gaseous CFBrI (name: bromofluoroiodomethyl radical) was studied in r²SCAN-D4//ωB97X-D3(BJ) (remark: not checked against measurements), where its ionisation energy (vertical) equals 8.46 eV, its EA_vert equals 0.86 eV, its adiabatic EA equals 2.39 eV and its vertical detachment energy (VDE) of the anion equals 3.23 eV.

The recoil ejection of F from the surface of p(2×2)-reconstructed Si(100) slab (initially adsorbate-free, tilted dimers) with HF added at an areal density of 6.8 nm⁻² (outermost F atom with 1 F-Si bond to the surface, recoil along the outward surface normal, 1.18 nm² cell, 0 K) was studied in RPBE on r²SCAN geometries (remark: the same calculation in r2SCAN missed its lab check on differences between elements' cohesive energies), where its frozen-geometry removal energy E_rem of neutral F equals 6.41 eV.

The reaction O-H* + MoOF4 → O-MoOF3* + HF on methylated amorphous SiO2 with 2.8 × 10¹⁴ Si-CH3/cm² and 1.4 × 10¹⁴ OH/cm² (SiOCH model) (surface cell area 1.45 nm², p = 10 Pa) was studied in transition-state theory on HSE06-D3(BJ)//r²SCAN+rVV10 (remark: not checked against measurements; one patch of a glass that a learned potential made; the slab may have a lower form), where its Ea for desorption of the gaseous product (Arrhenius, 250 °C) equals 0.34 eV and its 250 °C desorption rate constant of the gaseous product, as log10(k/s⁻¹) equals 12.9.

A Ga atom (neighbours O at 1.89, 1.89, 1.97 and 2.01 Å; H at 1.62 Å; nearest metal Zn at 2.93 Å; 1.62 Å from the defect) at interstitial H (charge -1; as H on metal; nearest metals Ga at 1.6 Å, Zn at 2.4 Å, Zn at 2.4 Å, Zn at 2.8 Å and In at 3.0 Å) in a-InGaZnO4 at a low density of 5.24 g/cm³ was studied in HSE06 ΔSCF on r²SCAN geometries (remark: not checked against measurements; a learned potential made the glass; usually not the lowest form at this charge; without the cell's charged background, about 0.2 eV higher per unit of positive charge), where its Ga 2p XPS binding energy shift vs. the mean over Ga atoms in the defect-free film equals -0.64 eV.

Within LDA, rs-Al0.75Sc0.25N with 4.17 cation% Y (fully relaxed Al34Sc12Y2N48 supercell, one special quasi-random structure) (remark: the same calculation in r2SCAN+rVV10 missed its lab check) is found to have an energy difference from the wurtzite phase, E − E_wurtzite of 88.7 meV per formula unit.

The reaction Ga* + 3 F* + 3 Sn(acac)2(g) → Ga(acac)3(g) + 3 SnF(acac)(g) at the added Ga atom (originally bonded to 6 F) on GaF3(01-12) with a single GaF3 unit added (2.01 nm² supercell) was studied in rev-vdW-DF2//r²SCAN+rVV10 (remark: r2SCAN+rVV10 missed its lab check on which materials etch), where its overall energy of reaction per atom etched equals 0.47 eV.

Within r²SCAN, an O atom (bonded to 1 Ga and 2 Zn; 2.85 Å from the defect) at an O vacancy holding one H (charge +1; as H on metal; the missing O was bonded to 3 Ga; nearest metals Ga at 1.8 Å, Ga at 2.0 Å, Ga at 2.0 Å, Zn at 3.2 Å and Ga at 3.4 Å) in amorphous Ga-Zn oxide (Ga:Zn = 5:1) (remark: not checked against measurements; a learned potential made the glass; includes a lasting rearrangement of the glass; without the cell's charged background, about 0.2 eV higher per unit of positive charge; with the core hole its sign may differ) is found to have an initial-state contribution to the O 1s binding energy shift from the average over O atoms in the defect-free film of -0.62 eV and an initial-state O 1s core-level binding energy shift relative to the same atom in the defect-free structure of 0.17 eV.

Zn migration by the vacancy mechanism in Al3Sc [Pm-3m] (on Al's site, paired with a vacancy of Al) was studied in PBEsol on r²SCAN geometries (remark: the same calculation in r2SCAN missed its lab check), where its Ea for diffusion at constant cv equals 1.05 eV.

Within ωB97M-V//ωB97X-D3(BJ), gaseous GaMe2(NHMe) (name: dimethyl(methylamido)gallium) (remark: not checked against measurements; the ion is at best metastable) is found to have an adiabatic EA of -0.33 eV and a vertical detachment energy (VDE) of the anion of 0.48 eV.

the reaction Zn(iPr-amd)(C2H5)* → Zn(C2H5)* + iPr-amd* on Co(0001) (iPr-amd: N,N'-diisopropylacetamidinate) was studied in optB88-vdW//rev-vdW-DF2 (remark: this method puts whole depositions too far uphill), where its reaction energy at infinite separation of the adsorbed species equals -0.32 eV.

Within HSE06 on r²SCAN+rVV10 geometries, polar orthorhombic (Pca21) ZrO2 with Y on 6.25% of the cation sites and compensating vacancies on 1.56% of the O sites ((111) thin film, 0% epitaxial strain, one Zr30Y2O63 SQS supercell, lowest unconstrained path found for ferroelectric switching of 32 f.u.) is found to have a calculated bandgap energy (at the transition state) of 5.24 eV.

Within harmonic transition-state theory on r²SCAN+rVV10//rev-vdW-DF2, the bond scission of adsorbed SiF2CH3 that gives CH3* and SiF2* on the Si-terminated (110) surface of Mo5Si3 (remark: the same calculation in rev-vdW-DF2 missed its lab check on barriers) is found to have a lg(k_fwd/s⁻¹) at 200 °C of 0.9, a lg(k_fwd/s⁻¹) at 300 °C of 2.9, a lg(k_fwd/s⁻¹) at 400 °C of 4.3 and a log10 of the backward rate constant in site⁻¹ s⁻¹ at 300 °C and unit coverages of 3.1.

Within HSE06 ΔSCF, an O atom (bonded to 2 Si at 1.62 to 1.64 Å with an angle of 135°; 5.5 Å from the defect's centre; 3.7 Å into the amorphous SiO2 from the interface) at an O vacancy (charge -1; spin moment 1 μB; 0.5 Å into the monoclinic HfO2 from the interface) in a stack of monoclinic HfO2(001) on amorphous SiO2 (remark: atoms' shifts narrowly missed their lab check; one small model of the interface; the mean of any spin-split line) is found to have a ΔEB(O 1s) relative to the same atom in the defect-free system of -0.57 eV.

Within HSE06+rVV10 on r²SCAN+rVV10 geometries, Na adatom on free-standing 1H-WS2 monolayer with a WS_6 vacancy, one W removed with all six nearest S (remark: the same calculation in r2SCAN+rVV10 missed its lab check; the empty opening is metastable) is found to have a depth of the deepest binding site below the free-atom energy (positive if bound) of 3.21 eV and an energy at the global minimum site vs. adatom on the pristine sheet of -2.25 eV.

O-vacancy defect in a-In-Ga-Zn-O of metal composition In:Ga:Zn = 2:1:2 (atomic) (sample-averaged) was studied in HSE06 (relaxed in HSE06) (remark: a learned potential made the glass; not checked against measurements; the RPA puts such levels lower in energy), where its +2/0 transition level depth below the conduction band edge, from the global-minimum site of each charge state equals -0.25 eV.

A lattice O atom given an initial recoil energy in Al2 O3 (corundum lattice, primary knock-on atom with 4 bonds to Al, 190-atom simulation cell at 0 K, initial velocity along [-0.57 1 -0.43 -0.25], 48° off the direction of a bond partner, impact parameter 1.1 Å for the O atom 4.5 Å ahead, one run at a recoil energy of 32.6 eV) was studied in r²SCAN molecular dynamics, where its number of surviving Al vacancies equals 0.00, its number of surviving O vacancies equals 1, its residual misplaced atom count (interstitial, shifted or anti-site) equals 2, its number of atoms that replaced another atom of the same element equals 0.00 and its final PKA displacement equals 4.2 Å.

Within RPBE//rev-vdW-DF2, C2H5* dissociation to CH3CH* + H* at the (111) surface of rhodium (remark: not checked against measurements) is found to have a reaction energy at infinite separation of the adsorbed species of -0.21 eV.

Within r²SCAN with HSE06 band edges, Si-site Ge (GeSi) in orthorhombic C1 N4 Si2 [#41] (Δμ_Ge = -0.37 eV, Δμ_Si = -2.98 eV, relative to the elemental phases) (remark: the host itself is unstable; the chemical potentials are unsure; not checked against measurements) is found to have a defect formation energy ΔHD,q (q = 0, EF = EV) of 0.25 eV and a midgap formation energy of 0.25 eV.

gaseous In(OMe)2⁺ (cation of: dimethoxoindium) was studied in ωB97M-V//ωB97X-D3(BJ), where its 2S+1 (ground state) equals 1.

Within ωB97X-D3(BJ), gaseous SnH(OMe)3⁺ (doublet, cation of: hydridotrimethoxotin) is found to have a distance from central Sn to ligand H of 1.675 Å, a length of the shortest bond between central Sn and ligand O of 1.904 Å, a center-to-ligand d_max(Sn–O) of 2.201 Å, a smallest ∠(H–Sn–O) of 99 °, a largest ∠H–Sn–O of 126 ° and a minimum O-Sn-O angle of 96 °.

Within a collision-limit estimate on PBE0-D3(BJ), the gas-phase reaction TaCl3(NMe2)2 → TaCl3(NMe2) + NMe2 (remark: not checked against measurements) is found to have a log10 of the upper-bound first-order rate constant (s⁻¹) in the high-pressure limit at 200 °C of -11.4, a log10 of the upper-bound first-order rate constant (s⁻¹) in the high-pressure limit at 300 °C of -6.0 and a log10 of the upper-bound first-order rate constant (s⁻¹) in the high-pressure limit at 400 °C of -2.2.

a free pair of neutral vanadium and bismuth atoms (lowest electronic state found, unrestricted calculation) was studied in scalar-relativistic CCSD(T) (remark: unlike r2SCAN's), where its excess of α over β electrons at an interatomic distance of 1.2 Å equals 2.

an isolated pair of neutral Cr and Ge atoms (lowest electronic state found, relative to the separate atoms) was studied in scalar-relativistic ωB97M-V (remark: not checked against measurements), where its interatomic potential energy U(r) at r = 0.25 Å equals 8208.8 eV, its interatomic potential energy U(r) at r = 0.3 Å equals 5330.2 eV, its interatomic potential energy U(r) at r = 0.35 Å equals 3665.1 eV, its interatomic potential energy U(r) at r = 0.4 Å equals 2556.9 eV, its interatomic potential energy U(r) at r = 0.45 Å equals 1765.9 eV and its interatomic potential energy U(r) at r = 0.5 Å equals 1250.6 eV.

Within transition-state theory on HSE06-D3(BJ) on r²SCAN+rVV10 geometries, one He atom on free-standing pristine monolayer 1T-HfS2 (remark: not checked against measurements; bonds of the sheet break open; rough, by a factor of ten or more; no tunnelling) is found to have a log₁₀ of the per-pore translocation rate in s⁻¹ from gas at 25 °C and 1 bar of -53.1 and a log₁₀ of the per-pore translocation rate in s⁻¹ from gas at 400 °C and 1 bar of -19.8.